Computed values

[GGA-PBE] cubic Pt3Al (111) in Pm-3m, 6.7 Å thick film (remark: doubtful: it includes the strain energy of another functional's geometry): γ_surf = 1.75 J/m^2
[DFT-LDA] trigonal In2GaAs3 (11-20) in P3m1, 8.4 Å thick film (remark: doubtful: it includes the strain energy of another functional's geometry): γ_surf = 0.63 J/m^2
[SevenNet-l3i5 (machine-learned potential)] trigonal HgZnSeTe (11-20) in P3m1, 4.3 Å thick film: γ_surf = 0.10 J/m^2
[GGA-PBE] wurtzite-derived magnesium germanium nitride (010), 13.3 Å thick film: γ_surf = 1.62 J/m^2
[PET-OMAD-S (machine-learned potential)] tetragonal MoGeSi (110) in I4mm, 6.9 Å thick film: γ_surf = 1.91 J/m^2
[GGA-PBEsol] tetragonal CrTi3ZrN5 (110) in I4mm, 6.4 Å thick film: γ_surf = 1.33 J/m^2
[PET-OMAD-S (machine-learned potential)] orthorhombic Pb2Si (010) in Imm2, 13.9 Å thick film (remark: doubtful: the cells may differ in a second way, such as a distortion that only some of them made, so their differences needn't come from the stated change): γ_surf = -0.08 J/m^2
[DFT-LDA] Al2AsSb in Cm, (010) surface, 5.3 Å film (remark: doubtful: it includes the strain energy of another functional's geometry): γ_surf = 0.47 J/m^2
[DFT-LDA] CuPt-ordered In2PAs in R3m, (11-20) surface, 4.2 Å film (remark: doubtful: it includes the strain energy of another functional's geometry): γ_surf = 0.60 J/m^2
[GGA-PBEsol] hexagonal sodium antimonide (10-11), 8.3 Å thick film: γ_surf = 0.39 J/m^2
[EAM (force field)] tetragonal Zr2Ni (101) in I4/mcm, 8.0 Å thick film: γ_surf = 1.90 J/m^2
[GGA-PBEsol] orthorhombic Fe3NiP2 (100) in Pmn21, 5.3 Å thick film: γ_surf = 2.39 J/m^2